Calculated properties

PBEsol+D3 predicts that a free-standing 2D crystal of orthorhombic MgSn3O4 (Amm2, No. 38) (layer count 1) has a cleavage energy of 0.63 J/m^2.